BiSbSe2Te (#11), two-dimensional (2D) nanosheet, 2 monolayers | rVV10 | cleavage energy 0.43 J m-2